First-principles data

1. trigonal Hg1 Mg1 Te2 in #156: GW (G0W0 from r2SCAN) theoretical band gap 1.17 eV
2. orthorhombic O4 V1 W1 in #60: r2SCAN+U V 3d projected DOS at the Fermi level (states/eV per V atom) 0.14, W 5d projected DOS at the Fermi level (states/eV per W atom) 0.11, O 2p projected DOS at the Fermi level (states/eV per O atom) 0.023
3. monoclinic Pd3 Te2 in #11: r2SCAN Fermi-level DOS including spin-orbit effects 0.53 per eV per atom
4. monoclinic O6 Pd2 Rb2 Zn1 in #12: r2SCAN conduction-band effective mass at 16° from [10−1] 1.2 m0, b-axis electron effective mass 1.8 m0, conduction-band effective mass at 4° from [101] 5.5 m0